Simulation summary

compound & space group & system & theory & result \\
\hline
PdNiGe$_2$ & Pmn2$_1$, no. 31 & (0 1 0)-oriented surface, 11.3-Å-thick slab & LDA & density of states within about 0.2 eV of the Fermi level 0.453 states/eV per atom \\
β-Ge$_3$N$_4$ & - & (0001)-oriented surface, 6.2-Å-thick slab & HSE06@PBE & theoretical band gap 2.18 eV \\